{"formula": "ZrPtGe", "sg": "F-43m", "xc": "r2SCAN", "n-type DOS effective mass [m0]": 2.4, "electron effective density of states (Nc) at room temperature [cm⁻³]": 9.5e+19, "spacing of the two lowest CBs [eV]": 0.42, "hole eff. mass [m0]": 0.69, "mdh* [m0]": 2.5, "300 K effective density of valence-band states NV [cm⁻³]": 9.7e+19}
{"formula": "Ba2(O2)F2", "sg": "C2/m", "xc": "r2SCAN", "n-type DOS effective mass [m0]": 0.99, "electron effective density of states (Nc) at room temperature [cm⁻³]": 2.5e+19, "spacing of the two lowest CBs [eV]": 0.81, "hole eff. mass [m0]": 3.6, "mdh* [m0]": 13, "300 K effective density of valence-band states NV [cm⁻³]": 1.2e+21}
{"formula": "SrAu4Al8Si", "sg": "I4/mmm", "xc": "r2SCAN", "Fermi-level density of states [per eV per atom]": 0.22}
{"formula": "TiNb2Ge2", "sg": "P4/mbm", "xc": "r2SCAN", "ε1 at 633 nm": -0.33, "imaginary part of the dielectric function at 633 nm": 20}
{"formula": "TaGe", "sg": "Immm", "xc": "r2SCAN", "partial DOS of Ta 5d states at EF per eV and Ta atom": 0.36, "partial DOS of Ge 4s states at EF per eV and Ge atom": 0.004, "partial DOS of Ge 4p states at EF per eV and Ge atom": 0.046}
{"formula": "AgMn2S4", "sg": "P2/m", "xc": "r2SCAN", "intraband plasma frequency [eV]": 2.61, "root mean square (RMS) electron velocity on the Fermi surface [×10⁵ m/s]": 4.13, "ρ0λ product [×10⁻¹⁶ Ω m²]": 33.4, "min. plasma freq. [eV]": 2.31, "plasma frequency along the direction where it is highest [eV]": 2.79, "ρλ product along the best axis [×10⁻¹⁶ Ω m²]": 29.3}
{"formula": "SrCa2SbN", "sg": "P4/mmm", "xc": "r2SCAN", "conduction-band effective mass parallel to the ab plane [m0]": 0.36, "electron mass parallel to the c-axis [m0]": 0.17}
{"formula": "MgV2Te2O10", "sg": "P-1", "xc": "r2SCAN", "magnitude of e²qQ/h at the V site [MHz]": 6.25, "maximum vanadium nuclear quadrupole resonance (NQR) frequency [MHz]": 1.29, "main component Vzz of the EFG tensor at Te [×10²¹ V/m²]": -47.8, "electric field gradient asymmetry η at the tellurium nucleus": 0.31}
{"formula": "Ca2NbN3", "sg": "C2/c", "xc": "r2SCAN", "second-order elastic constant C46 [GPa]": -4.6}
{"formula": "NiPt3", "sg": "Imm2", "xc": "r2SCAN", "bulk modulus B [GPa]": 237}
{"formula": "VCrMnIr", "sg": "F-43m", "xc": "r2SCAN", "occupation n_3d per V atom": 3.9, "band center ε_3d − EF of occupied V states [eV]": -2.50, "occupation n_3d per Cr atom": 5.1, "band center ε_3d − EF of occupied Cr states [eV]": -2.58, "occupation n_3d per Mn atom": 5.5, "band center ε_3d − EF of occupied Mn states [eV]": -3.34}
{"formula": "RbLiSO3·2H2O", "sg": "Cm", "xc": "r2SCAN", "computed energy gap [eV]": 5.28}
{"formula": "C12H14ClNO2S", "sg": "P-1", "xc": "HSE06", "computed energy gap [eV]": 4.02}
{"formula": "Sr2Ni(BO3)2", "sg": "C2/m", "xc": "r²SCAN+U", "volume [A^3/atom]": 11.3}
{"formula": "NiPtCuSn", "sg": "F-43m", "xc": "r2SCAN", "heat of formation [eV per atom]": -0.19}
{"formula": "Y4FeB14", "sg": "P4/mnc", "xc": "r2SCAN", "occupation n_4d per Y atom": 1.9, "band center ε_4d − EF of occupied Y states [eV]": -3.79, "occupation n_3d per Fe atom": 6.8, "band center ε_3d − EF of occupied Fe states [eV]": -2.03, "occupation n_2p per B atom": 2.5, "band center ε_2p − EF of occupied B states [eV]": -4.62}
{"formula": "Ti2VO3(PO4)", "sg": "P1", "xc": "HSE06", "computed min. direct gap [eV]": 2.06}
{"formula": "In2GeSe", "sg": "I-42d", "xc": "r²SCAN+rVV10", "Pugh's ratio B/G": 2.35, "longitudinal speed of sound [km s⁻¹]": 3.82, "transverse sound velocity [km s⁻¹]": 1.99, "average acoustic velocity [km s⁻¹]": 2.23, "Debye temperature θD [K]": 216, "κ_min [W/m-K]": 0.46}
{"formula": "KHgSbS3", "sg": "C2/c", "xc": "r²SCAN with spin–orbit coupling", "r2SCAN band gap with spin-orbit coupling [eV]": 1.93}
{"formula": "La2PtAs", "sg": "Cmcm", "xc": "r²SCAN+rVV10", "band center ε_4s − EF of occupied As states [eV]": -10.26, "occupation n_4p per As atom": 3.7, "band center ε_4p − EF of occupied As states [eV]": -2.31}
{"formula": "LaAg4Zn8", "sg": "I4/mmm", "xc": "r2SCAN", "Im ε_inter at ħω = 0.5 eV": 168, "Im ε_inter at ħω = 0.75 eV": 73, "Im ε_inter at ħω = 1 eV": 36, "Im ε_inter at ħω = 1.25 eV": 22, "Im ε_inter at ħω = 1.5 eV": 18, "Im ε_inter at ħω = 2 eV": 16}
{"formula": "Sc2IrGe", "sg": "P21/m", "xc": "r2SCAN", "occupation n_3d per Sc atom": 1.8, "band center ε_3d − EF of occupied Sc states [eV]": -2.06, "occupation n_5d per Ir atom": 8.1, "band center ε_5d − EF of occupied Ir states [eV]": -2.63, "occupation n_4s per Ge atom": 1.5, "band center ε_4s − EF of occupied Ge states [eV]": -8.82}
{"formula": "AuIn2", "sg": "Fm-3m", "xc": "r2SCAN", "unscreened plasma energy of the conduction electrons [eV]": 7.55, "lowest-energy plasmon [eV]": 10.09, "localised surface plasmon Q factor (−ε1/ε2) for 633 nm light": 0.08, "percentage of solar radiation absorbed by an opaque slab [%]": 24, "light transmittance τv of a 10 nm layer [%]": 11, "mean ε2 over 800–2500 nm (interband only, no Drude term)": 30}
{"formula": "ZrAl3", "sg": "Pmmn", "xc": "r2SCAN", "L* value": 78, "a*": -1, "yellowness (b*)": -3, "C* value in CIELAB color space": 3}
{"formula": "Na2Ag(CO3)2", "sg": "P21/c", "xc": "r2SCAN", "hole mass along the b-axis [m0]": 2.9, "hole eff. mass (2° from c) [m0]": 7.5}
{"formula": "Li3Ba2CdBi4", "sg": "P-4m2", "xc": "r²SCAN+rVV10", "nearest-neighbour bond length d(Li–Bi) [angstrom]": 2.75, "nearest-neighbour bond length d(Cd–Bi) [angstrom]": 2.98, "nearest-neighbour bond length d(Ba–Bi) [angstrom]": 3.71}
{"formula": "Sr2ScO3Cl", "sg": "P4/nmm", "xc": "r2SCAN", "G [GPa]": 47.8, "elastic modulus [GPa]": 119, "transverse contraction ratio": 0.25, "mass per unit volume [g cm⁻³]": 4.29, "bulk modulus [GPa]": 77.0, "universal anisotropy index A^U": 0.36}
{"formula": "Au2Ga3", "sg": "P-3m1", "xc": "r2SCAN", "Im ε_inter at ħω = 3 eV": 7.1, "Im ε_inter at ħω = 5 eV": 3.3}
{"formula": "Ca3Fe2Mo2O12", "sg": "P1", "xc": "r²SCAN+U", "slope of ln(magnetic moment) vs. ln(volume)": 0.07, "bulk modulus [GPa]": 149}
{"formula": "Mg2Rh3In", "sg": "Cmmm", "xc": "r2SCAN", "computed energy gap [eV]": 0.00}
{"formula": "BaNi2Al5", "sg": "Immm", "xc": "r2SCAN", "Im ε_inter at ħω = 0.5 eV": 40, "Im ε_inter at ħω = 0.75 eV": 44, "Im ε_inter at ħω = 1 eV": 31, "Im ε_inter at ħω = 1.25 eV": 24, "Im ε_inter at ħω = 1.5 eV": 21, "Im ε_inter at ħω = 2 eV": 14}
{"formula": "Li4SnRuO6", "sg": "C2", "xc": "r2SCAN", "heat of formation [eV per atom]": -1.87}